Computed values

Compound  Symmetry  Case  Method  Result  measured
GeNi2Si  P2_1/m  (001) face, 5.7 Å film  DFT (PBEsol)  work function Φ 4.38 eV  -
potassium lithium tantalum oxide KLiTa2O6  Pmm2  neutral H interstitial (H_i), 30-atom cell, from the pure elements  DFT (PBEsol)  E_form 0.49 eV  -
Ti3NbCN3  R3m  -  DFT (PBEsol)  formation enthalpy -1.56 eV per atom  -
vanadium tungsten silicide VWSi4  Cmmm  (010) face, 3.9 Å film  DFT (r2SCAN)  work function Φ 4.46 eV  -
BePdF6  R-3  (11-20) surface, 12.0 Å film  DFT (PBE)  mean distance to the closest neighbouring atom 1.744 angstrom; slab thickness d between the centres of the outermost atoms 12.09 angstrom; minimum interatomic distance 1.564 angstrom  -
magnesium aluminum nitride MgAl2N2  R-3m  (11-20) face, 9.1 Å film  DFT (LDA)  IP 4.26 eV  -
Sr-La compound SrLa  P-6m2  -  DFT (PBEsol)  N(E) within ~0.2 eV of E_F 1.698 states/eV per atom; avg. Fermi velocity v_F 2.301 10⁵ m/s  -
IrO2  P42/mnm  (100) surface, 11.4 Å film  DFT (PBE)  surface formation energy 1.93 J/m2  -
rock-salt LiCl  Fm-3m  -  BLYP  computed band gap 6.74 eV  band gap = 9.4 eV (NaCl structure)
copper thallium telluride Cu2TlTe2  I4/mmm  neutral Tl on the Te site (Tl_Te), 25-atom cell  BLYP  N(E) within ~0.4 eV of E_F 0.381 states/eV per atom  -
α-quartz SiO2  P3121  Ga substituting for Si, 1 in 9  DFT (LDA)  total spin moment per cell 1 Bohr magnetons; maximum atom-resolved spin moment 0.198 Bohr magnetons  -
orthorhombic NiGe  Pnma  (100) surface, 10.8 Å film  revPBE  work function Φ 4.51 eV  -